DFT results

## surface reaction HF* + O* → OH* + F* on the Ir(111) surface
harmonic transition-state theory on RPBE//rev-vdW-DF2 results
log10 of the forward rate constant in s⁻¹ at 200 °C, per site at unit coverages: 7.2
log10 of the forward rate constant in s⁻¹ at 300 °C, per site at unit coverages: 7.7
log10 of the forward rate constant in s⁻¹ at 400 °C, per site at unit coverages: 8.1

## Ru(cyclo[CH₂CHCHCHCHCH])(CO)₃* → Ru(CO)₃* + cyclo[CH₂CHCHCHCHCH]* on Al-terminated RuAl(100)
RPBE//rev-vdW-DF2 results
remark: this method puts whole depositions too far uphill
reaction energy relative to isolated adsorbed species, without coadsorbate interactions: -2.31 eV

## gas-phase dissociative ionization e⁻ + SbH2(vinyl) → SbH(vinyl) + H⁺ + 2 e⁻
r²SCAN-D4//ωB97X-D3(BJ) results
remark: not checked against measurements
minimum energy thermochemically required for the reaction at 0 K: 16.22 eV

## H/Si(001)-(2×1) (fully covered apart from the reacting sites), band of the Si-Ge stretch of GeH3 bonded to Si (mixed with the motion of the slab's own bonds; 2 modes per cell) at the reacting site after the step Ge2H6(g) → GeH3* + GeH3* (at the two atoms of one dimer (bare Si and bare Si)), cell area 2.4 nm²
r²SCAN+rVV10 results
remark: the product may have lower forms; less sure, as it couples to atoms that were held
ω_harm (intensity-weighted mean): 414 cm-1